Calculated properties

Calculations on InAl$_{4}$P$_{4}$Sb (space group I$\bar{4}$, tetragonal) with DFT-PBEsol yield a second-order elastic constant C$_{33}$ of 110.4 GPa, a second-order elastic constant C$_{44}$ of 50.98 GPa, a highest Gamma-point phonon wavenumber of the calculated cell of 426.4 cm^-1, a mixing energy relative to In$_{5}$P$_{4}$Sb and Al$_{5}$P$_{4}$Sb in the I$\bar{4}$ structure of 3.959 meV/atom, a ν$_{VRH}$ of 0.278 and a Vickers hardness (empirical model) of 5.883 GPa.

Calculations on MoZrHfN$_{3}$ (space group P6$_{3}$mc, hexagonal) with DFT-PBEsol yield a second-order elastic constant C$_{33}$ of 508.7 GPa, a second-order elastic constant C$_{44}$ of 94.89 GPa, a ν$_{VRH}$ of 0.318, a longitudinal sound velocity v$_{l}$ (polycrystalline) of 6.637 km/s, a polycrystalline shear wave velocity of 3.430 km/s and a Debye temperature from elastic constants of 515.1 K.

With DFT-PBEsol, we obtain for Zn$_{2}$Pt$_{3}$Ta (space group P4/mmm, tetragonal) a second-order elastic constant C$_{33}$ of 269.6 GPa, a second-order elastic constant C$_{44}$ of 107.6 GPa, a ν$_{VRH}$ of 0.319, a longitudinal sound velocity v$_{l}$ (polycrystalline) of 4.443 km/s, a polycrystalline shear wave velocity of 2.290 km/s and a Debye temperature from elastic constants of 312.2 K.

Calculations on Ge$_{3}$Si$_{2}$C (space group P3m1, trigonal) with DFT-HSE06 yield a second-order elastic constant C$_{33}$ of 239.6 GPa, a second-order elastic constant C$_{44}$ of 63.42 GPa, a ν$_{VRH}$ of 0.223, a Vickers hardness (empirical model) of 10.07 GPa, a longitudinal sound velocity v$_{l}$ (polycrystalline) of 6.543 km/s and a polycrystalline shear wave velocity of 3.908 km/s.

With DFT-PBEsol, we obtain for Ga$_{2}$Mg$_{2}$O$_{5}$ (space group R3m, rhombohedral) a second-order elastic constant C$_{33}$ of 256.5 GPa, a second-order elastic constant C$_{44}$ of 46.92 GPa, a ν$_{VRH}$ of 0.369, a longitudinal sound velocity v$_{l}$ (polycrystalline) of 6.973 km/s, a polycrystalline shear wave velocity of 3.175 km/s and a Debye temperature from elastic constants of 479.8 K.

Calculations on Ga$_{4}$PtRu$_{2}$ (space group I4/mmm, tetragonal) with DFT-HSE06 yield a second-order elastic constant C$_{33}$ of 287.8 GPa, a second-order elastic constant C$_{44}$ of 88.99 GPa, a ν$_{VRH}$ of 0.302, a longitudinal sound velocity v$_{l}$ (polycrystalline) of 5.271 km/s, a polycrystalline shear wave velocity of 2.805 km/s and a Debye temperature from elastic constants of 377.1 K.

With GAM, we obtain for V2Ru (space group P4/mmm) a second-order elastic constant C$_{33}$ of 378.8 GPa, a second-order elastic constant C$_{44}$ of 106.9 GPa, a ν$_{VRH}$ of 0.286, a longitudinal sound velocity v$_{l}$ (polycrystalline) of 6.625 km/s, a polycrystalline shear wave velocity of 3.627 km/s and a Debye temperature from elastic constants of 506.5 K.

With DFT-HSE06, we obtain for Zn$_{2}$AgY$_{3}$ (space group P4/mmm, tetragonal) a second-order elastic constant C$_{33}$ of 97.85 GPa, a second-order elastic constant C$_{44}$ of 42.82 GPa, a ν$_{VRH}$ of 0.267, a longitudinal sound velocity v$_{l}$ (polycrystalline) of 4.288 km/s, a polycrystalline shear wave velocity of 2.417 km/s and a Debye temperature from elastic constants of 279.7 K.

With rVV10, we obtain for Pt$_{2}$SSe$_{2}$Te (space group P3m1, trigonal) a second-order elastic constant C$_{33}$ of 41.93 GPa, a second-order elastic constant C$_{44}$ of 12.32 GPa and a ν$_{VRH}$ of 0.300.

Calculations on ZnCuZr$_{4}$ (space group P4/mmm, tetragonal) with DFT-PBEsol yield a second-order elastic constant C$_{33}$ of 130.8 GPa, a second-order elastic constant C$_{44}$ of 67.95 GPa, a ν$_{VRH}$ of 0.345, a longitudinal sound velocity v$_{l}$ (polycrystalline) of 4.809 km/s, a polycrystalline shear wave velocity of 2.338 km/s and a Debye temperature from elastic constants of 292.1 K.

Calculations on ZnIr$_{2}$Ti (space group P4/mmm, tetragonal) with DFT-PBEsol yield a second-order elastic constant C$_{33}$ of 301.9 GPa, a second-order elastic constant C$_{44}$ of 129.8 GPa, a polarization-averaged intraband plasma energy of 3.065 eV, a bare in-plane plasma frequency ω$_{p}$,ab of 2.848 eV, a c-axis Drude plasma frequency of 3.459 eV and a product of resistivity and electron mean free path, averaged over directions of 33.91 10⁻¹⁶ Ω m².

With DFT-PBEsol, we obtain for AlAgTa (space group P4/nmm, tetragonal) a second-order elastic constant C$_{33}$ of 193.8 GPa, a second-order elastic constant C$_{44}$ of 61.52 GPa, a polarization-averaged intraband plasma energy of 4.497 eV, a bare in-plane plasma frequency ω$_{p}$,ab of 5.333 eV, a c-axis Drude plasma frequency of 1.951 eV and a product of resistivity and electron mean free path, averaged over directions of 13.84 10⁻¹⁶ Ω m².

Calculations on GdTeF (space group P4/nmm, tetragonal) with DFT-r2SCAN yield a second-order elastic constant C$_{33}$ of 76.36 GPa, a second-order elastic constant C$_{44}$ of 45.55 GPa, a maximum local spin moment of 6.980 μ_B, a ν$_{VRH}$ of 0.279, a longitudinal sound velocity v$_{l}$ (polycrystalline) of 3.947 km/s and a polycrystalline shear wave velocity of 2.184 km/s.

With DFT-PBEsol, we obtain for Sn$_{2}$NiSrSi (space group I4mm, tetragonal) a second-order elastic constant C$_{33}$ of 124.6 GPa, a second-order elastic constant C$_{44}$ of 43.32 GPa, a ν$_{VRH}$ of 0.277, a longitudinal sound velocity v$_{l}$ (polycrystalline) of 4.464 km/s, a polycrystalline shear wave velocity of 2.478 km/s and a Debye temperature from elastic constants of 295.9 K.

With DFT-PBEsol, we obtain for CsAlC2O6 (space group R-3) a second-order elastic constant C$_{33}$ of 71.04 GPa, a second-order elastic constant C$_{44}$ of 16.99 GPa, a ν$_{VRH}$ of 0.281, a longitudinal sound velocity v$_{l}$ (polycrystalline) of 5.474 km/s, a polycrystalline shear wave velocity of 3.021 km/s and a Debye temperature from elastic constants of 426.0 K.

Calculations on Ti$_{2}$S$_{2}$SeTe (space group P3m1, trigonal) with rVV10 yield a second-order elastic constant C$_{33}$ of 42.72 GPa, a second-order elastic constant C$_{44}$ of 10.09 GPa and a ν$_{VRH}$ of 0.266.

Calculations on NbTaVC$_{3}$ (space group P$\bar{3}$m1, trigonal) with DFT-PBEsol yield a second-order elastic constant C$_{33}$ of 565.5 GPa, a second-order elastic constant C$_{44}$ of 256.0 GPa, a ν$_{VRH}$ of 0.224, a longitudinal sound velocity v$_{l}$ (polycrystalline) of 7.962 km/s, a polycrystalline shear wave velocity of 4.749 km/s and a Debye temperature from elastic constants of 720.1 K.

With BEEF-vdW, we obtain for Ni$_{2}$NbCd (space group P4/mmm, tetragonal) a second-order elastic constant C$_{33}$ of 159.5 GPa, a second-order elastic constant C$_{44}$ of 75.76 GPa, a ν$_{VRH}$ of 0.355, a longitudinal sound velocity v$_{l}$ (polycrystalline) of 4.554 km/s, a polycrystalline shear wave velocity of 2.158 km/s and a Debye temperature from elastic constants of 292.4 K.

With DFT-PBEsol, we obtain for PbPd$_{5}$ (space group R32, rhombohedral) a second-order elastic constant C$_{33}$ of 263.5 GPa, a second-order elastic constant C$_{44}$ of 35.35 GPa, a ν$_{VRH}$ of 0.380, a longitudinal sound velocity v$_{l}$ (polycrystalline) of 4.246 km/s, a polycrystalline shear wave velocity of 1.865 km/s and a Debye temperature from elastic constants of 250.0 K.

Calculations on ordered ZnS₀.₂₅Se₀.₂₅Te₀.₅ (space group No. 121) with DFT (LDA) yield a second-order elastic constant C$_{33}$ of 89.03 GPa, a second-order elastic constant C$_{44}$ of 38.94 GPa, a highest Gamma-point phonon wavenumber of the calculated cell of 292.4 cm^-1, a ν$_{VRH}$ of 0.303, a longitudinal sound velocity v$_{l}$ (polycrystalline) of 4.346 km/s and a polycrystalline shear wave velocity of 2.308 km/s.

With DFT-PBEsol, we obtain for In$_{5}$AgLa (space group P4/mmm, tetragonal) a second-order elastic constant C$_{33}$ of 90.35 GPa, a second-order elastic constant C$_{44}$ of 20.27 GPa, a ν$_{VRH}$ of 0.327, a longitudinal sound velocity v$_{l}$ (polycrystalline) of 3.421 km/s, a polycrystalline shear wave velocity of 1.736 km/s and a Debye temperature from elastic constants of 198.2 K.

Calculations on Pd$_{3}$Ti$_{3}$GeSi$_{2}$ (space group P$\bar{6}$2m, hexagonal) with DFT-PBEsol yield a second-order elastic constant C$_{33}$ of 233.9 GPa, a second-order elastic constant C$_{44}$ of 105.5 GPa, a ν$_{VRH}$ of 0.303, a longitudinal sound velocity v$_{l}$ (polycrystalline) of 6.188 km/s, a polycrystalline shear wave velocity of 3.292 km/s and a Debye temperature from elastic constants of 446.0 K.

Calculations on Cd$_{5}$Rb (space group P6/mmm, hexagonal) with DFT-PBEsol yield a second-order elastic constant C$_{33}$ of 82.82 GPa, a second-order elastic constant C$_{44}$ of 15.46 GPa, a polarization-averaged intraband plasma energy of 5.459 eV, a bare in-plane plasma frequency ω$_{p}$,ab of 4.229 eV, a c-axis Drude plasma frequency of 7.323 eV and a product of resistivity and electron mean free path, averaged over directions of 15.23 10⁻¹⁶ Ω m².

With DFT-PBEsol, we obtain for Pd5SiP (space group P4/mmm) a second-order elastic constant C$_{33}$ of 279.2 GPa, a second-order elastic constant C$_{44}$ of 58.11 GPa, a ν$_{VRH}$ of 0.369, a longitudinal sound velocity v$_{l}$ (polycrystalline) of 5.322 km/s, a polycrystalline shear wave velocity of 2.422 km/s and a Debye temperature from elastic constants of 335.3 K.

Calculations on IrLiTl$_{2}$Cl$_{6}$ (space group I4/m, tetragonal) with DFT-r2SCAN yield a second-order elastic constant C$_{33}$ of 32.23 GPa, a second-order elastic constant C$_{44}$ of 8.79 GPa, a ν$_{VRH}$ of 0.367, a longitudinal sound velocity v$_{l}$ (polycrystalline) of 2.707 km/s, a polycrystalline shear wave velocity of 1.241 km/s and a Debye temperature from elastic constants of 144.7 K.

Calculations on MgCa$_{2}$BaO (space group P4/mmm, tetragonal) with DFT-PBEsol yield a second-order elastic constant C$_{33}$ of 64.87 GPa, a second-order elastic constant C$_{44}$ of 26.65 GPa, a ν$_{VRH}$ of 0.245, a longitudinal sound velocity v$_{l}$ (polycrystalline) of 4.552 km/s, a polycrystalline shear wave velocity of 2.644 km/s and a Debye temperature from elastic constants of 292.1 K.

Calculations on Cd$_{2}$SrTeO$_{6}$ (space group R$\bar{3}$, rhombohedral) with optPBE-vdW yield a second-order elastic constant C$_{33}$ of 162.9 GPa, a second-order elastic constant C$_{44}$ of 51.64 GPa, a ν$_{VRH}$ of 0.286, a longitudinal sound velocity v$_{l}$ (polycrystalline) of 5.414 km/s, a polycrystalline shear wave velocity of 2.965 km/s and a Debye temperature from elastic constants of 403.4 K.

With DFT-PBEsol, we obtain for InPd$_{2}$Au (space group I4/mmm, tetragonal) a second-order elastic constant C$_{33}$ of 198.9 GPa, a second-order elastic constant C$_{44}$ of 73.39 GPa, a polarization-averaged intraband plasma energy of 6.587 eV, a bare in-plane plasma frequency ω$_{p}$,ab of 5.668 eV, a c-axis Drude plasma frequency of 8.120 eV and a product of resistivity and electron mean free path, averaged over directions of 11.72 10⁻¹⁶ Ω m².

Calculations on GaSrAs (space group P3m1, trigonal) with DFT-PBEsol yield a second-order elastic constant C$_{33}$ of 54.95 GPa, a second-order elastic constant C$_{44}$ of 37.17 GPa, a ν$_{VRH}$ of 0.276, a longitudinal sound velocity v$_{l}$ (polycrystalline) of 3.902 km/s, a polycrystalline shear wave velocity of 2.169 km/s and a Debye temperature from elastic constants of 245.0 K.

Calculations on CdFr$_{2}$H$_{4}$ (space group I4/mmm, tetragonal) with SOGGA yield a second-order elastic constant C$_{33}$ of 29.06 GPa, a second-order elastic constant C$_{44}$ of 6.83 GPa, a ν$_{VRH}$ of 0.231, a longitudinal sound velocity v$_{l}$ (polycrystalline) of 2.207 km/s, a polycrystalline shear wave velocity of 1.305 km/s and a Debye temperature from elastic constants of 159.0 K.

With DFT-PBEsol, we obtain for Ta$_{4}$CN (space group I$\bar{4}$m2, tetragonal) a second-order elastic constant C$_{33}$ of 229.6 GPa, a second-order elastic constant C$_{44}$ of 85.50 GPa, a polarization-averaged intraband plasma energy of 3.640 eV, a bare in-plane plasma frequency ω$_{p}$,ab of 4.151 eV, a c-axis Drude plasma frequency of 2.302 eV and a product of resistivity and electron mean free path, averaged over directions of 11.38 10⁻¹⁶ Ω m².

With DFT-PBEsol, we obtain for Y$_{2}$CdSiO$_{6}$ (space group R$\bar{3}$, rhombohedral) a second-order elastic constant C$_{33}$ of 219.2 GPa, a second-order elastic constant C$_{44}$ of 37.57 GPa, a ν$_{VRH}$ of 0.345, a longitudinal sound velocity v$_{l}$ (polycrystalline) of 5.934 km/s, a polycrystalline shear wave velocity of 2.890 km/s and a Debye temperature from elastic constants of 427.5 K.